Computed values

| Crystal | System | Theory | Remark | Result |
|---|---|---|---|---|
| reaction Rh(Me-amd)(CO)2* → Rh(CH3NC(CH2)NCH3)(CO)2* + H* on Si-terminated MnP-type RhSi(011) (axes b < a < c) | Me-amd: N,N'-dimethylacetamidinate | r2SCAN+rVV10//rev-vdW-DF2 | the same calculation in rev-vdW-DF2 missed its lab check | activation barrier from the adsorbed reactant 1.15 eV; energy of the transition state relative to the gas-phase reactant -2.86 eV |
| loss of one H atom from adsorbed CH₃CO to the Ru(0001) surface, leaving CH₂CO* and H* | - | optB88-vdW//rev-vdW-DF2 | the same calculation in rev-vdW-DF2 missed its lab check | activation barrier from the adsorbed reactant 0.56 eV |
| reaction MoCpN(CO)* → MoCpN* + CO* on Mo(110) | - | rev-vdW-DF2 | this method missed its lab check | activation barrier from the adsorbed reactant 0.82 eV |
| dissociation of adsorbed AlH₂(N(CH₃)₃) into adsorbed AlH₂ and adsorbed N(CH₃)₃ on Co(0001) | - | r2SCAN+rVV10//rev-vdW-DF2 | the same calculation in rev-vdW-DF2 missed its lab check; only an estimate, as no saddle converged; a reactant or product has no intact minimum; further bonds break past the saddle | activation barrier from the adsorbed reactant 1.44 eV |
| loss of one O atom from adsorbed WOBr₂ to the W(110) surface, leaving WBr₂* and O* | - | RPBE//rev-vdW-DF2 | - | activation barrier from the adsorbed reactant 0.17 eV |
| the reaction CHCCHC* → CHCCH* + C* on Ir(111) | - | r2SCAN+rVV10//rev-vdW-DF2 | the same calculation in rev-vdW-DF2 missed its lab check | activation barrier from the adsorbed reactant 1.70 eV |
| the reaction CHNH2* → CHNH* + H* on Si-terminated NiSi2(111) | - | r2SCAN+rVV10//rev-vdW-DF2 | the same calculation in rev-vdW-DF2 missed its lab check | activation barrier from the adsorbed reactant 0.78 eV |
| dissociation step cyclo[CH(O)CHCHCHCHCH]_ads → C₆H₆_ads + O_ads on the Rh(211) slab | - | RPBE//rev-vdW-DF2 | - | activation barrier from the adsorbed reactant 0.69 eV |
| the reaction AlHI* → AlI* + H* on Al/Ir-terminated IrAl(110) | - | RPBE//rev-vdW-DF2 | a bond is so stretched that an adsorbate may be little more than its pieces | activation barrier from the adsorbed reactant 0.13 eV |
| the reaction NH3* → NH2* + H* on Ni(111) | - | RPBE//rev-vdW-DF2 | - | activation barrier from the adsorbed reactant 1.45 eV; energy of the transition state relative to the gas-phase reactant 0.98 eV |
| reaction Ni(iPr-amd)* → Ni* + iPr-amd* on Al/Ni-terminated NiAl(110) | iPr-amd: N,N'-diisopropylacetamidinate | optB88-vdW//rev-vdW-DF2 | the same calculation in rev-vdW-DF2 missed its lab check | activation barrier from the adsorbed reactant 0.96 eV |
| reaction Ti(N(CH3)2)2(NH2)* → Ti(N(CH3)2)(NH2)* + N(CH3)2* on N/Ti-terminated TiN(100) | - | r2SCAN+rVV10//rev-vdW-DF2 | the same calculation in rev-vdW-DF2 missed its lab check | activation barrier from the adsorbed reactant 1.40 eV |
| CH₃CH* → CH₃* + CH* on Si-terminated tetragonal WSi₂(112) | - | RPBE//rev-vdW-DF2 | the surface itself rearranges | activation barrier from the adsorbed reactant 1.87 eV |
| the reaction Ti(N(CH3)2)* → Ti* + N(CH3)2* on Al-terminated Al3Ti(110) | - | optB88-vdW//rev-vdW-DF2 | the same calculation in rev-vdW-DF2 missed its lab check; the program warned about an electronic state | activation barrier from the adsorbed reactant 0.87 eV |
| formation of 2 iodine adatoms from adsorbed I2 on silicon-terminated IrSi(011) in the b < a < c cell setting | - | RPBE//rev-vdW-DF2 | the saddle is mainly another motion than the bond's breaking | activation barrier from the adsorbed reactant 0.11 eV; energy of the transition state relative to the gas-phase reactant -0.46 eV |
| elementary step *Al(N(CH₃)₂)(Me-amd) → *Al(Me-amd) + *N(CH₃)₂ over Al/Co-terminated CoAl(110) | Me-amd: N,N'-dimethylacetamidinate | optB88-vdW//rev-vdW-DF2 | the same calculation in rev-vdW-DF2 missed its lab check | activation barrier from the adsorbed reactant 0.80 eV |
| reaction Ti(N(CH3)2)Cl* → Ti(N(CH3)2)* + Cl* on Si-terminated C54-TiSi2(111) | - | RPBE//rev-vdW-DF2 | - | activation barrier from the adsorbed reactant 0.60 eV |
| reaction SiH* → H* + Si* on Mo/Si-terminated tetragonal MoSi2(110) | - | RPBE//rev-vdW-DF2 | - | activation barrier from the adsorbed reactant 0.26 eV |
| reaction SiH2Cl2* → SiHCl2* + H* on Si-terminated CoSi2(111) precovered with 5.4 SiCl per nm² | 1.12 nm² of surface per periodic cell | optB88-vdW//rev-vdW-DF2 | the same calculation in rev-vdW-DF2 missed its lab check on clean surfaces' barriers | activation barrier from the adsorbed reactant 0.87 eV; reverse activation barrier from the separately adsorbed products 1.04 eV; energy of the transition state relative to the gas-phase reactant 0.20 eV |
| SiH₃SiH₂* → SiH₃* + SiH₂* on the Sc/Si-terminated ScSi(010) surface (lattice parameters c < a < b) | - | RPBE//rev-vdW-DF2 | - | activation barrier from the adsorbed reactant 0.84 eV |
| reaction Al(CH3CH(CH2)CH3)Cl* → AlCl* + CH3CH(CH2)CH3* on Al-terminated θ-CuAl2(001) | - | optB88-vdW//rev-vdW-DF2 | the same calculation in rev-vdW-DF2 missed its lab check | activation barrier from the adsorbed reactant 0.62 eV |
| Al/Sc-terminated Al₃Sc(111): AlH(N(CH₃)₃)* -> AlH* + N(CH₃)₃* | - | optB88-vdW//rev-vdW-DF2 | the same calculation in rev-vdW-DF2 missed its lab check | activation barrier from the adsorbed reactant 0.54 eV |
| the reaction HfCl4* → HfCl3* + Cl* on Si-terminated HfSi(210) (axes b < c < a) | - | RPBE//rev-vdW-DF2 | - | activation barrier from the adsorbed reactant 0.44 eV; energy of the transition state relative to the gas-phase reactant -0.65 eV |